Simulation summary

Pr3Sm2Ge3 [P4/m] was studied in r2SCAN (remark: 4f moments left out), where its maximum local magnetic moment equals 0.27 μB, its μ_0M_s equals 0.15 T, its abs((N_↑ − N_↓)/(N_↑ + N_↓)) at EF equals 40 % and its energy advantage of parallel spin alignment over the best alternative arrangement equals 4 meV per magnetic atom.